Ga4GeSb2Se (space group I-4), (110) surface by r²SCAN+rVV10 -> surface energy σ 0.76 J/m2
Cu2BeGeTe4 (space group #82), (112) facet by r²SCAN+rVV10 (remark: may be polar) -> surface energy σ 0.56 J/m2
LiNi4O5 (space group #12), (001) facet by r2SCAN -> surface energy σ 0.99 J/m2
ErRhP (space group I41md), (103) surface by r2SCAN -> surface energy σ 1.59 J/m2
YMg2Au3 (space group #164), (0001) facet by r2SCAN -> surface energy σ 1.02 J/m2
alpha-cobalt(II) metavanadate, (111) facet by r²SCAN+U -> surface energy σ 0.72 J/m2
Mn3Nb6O11 (space group #164), (0001) facet by r2SCAN -> surface energy σ 1.20 J/m2
wolframite nickel(II) tungstate, (11-1) facet by r²SCAN+U -> surface energy σ 0.92 J/m2
Nb3N2 (space group R-3c), (20-25) surface by r2SCAN -> surface energy σ 2.65 J/m2
Er3CuAl3Ge2 (space group #189), (11-20) facet by PBEsol -> surface energy σ 1.38 J/m2
Au2Ga2Sn (space group #194), (0001) facet by r2SCAN -> surface energy σ 0.82 J/m2
PdNb2O6 (space group #15), (100) facet by r²SCAN+U+rVV10 (remark: perhaps lowered by a distortion) -> surface energy σ 0.82 J/m2
PtPb (space group #194), (10-10) facet by r2SCAN -> surface energy σ 0.73 J/m2
Ti2MnOs (space group Fm-3m), (331) surface by r2SCAN -> surface energy σ 2.43 J/m2
RhPS (space group #198), (100) facet by r2SCAN -> surface energy σ 1.34 J/m2
CaCuBi (space group P63/mmc), (10-12) surface by r2SCAN -> surface energy σ 0.65 J/m2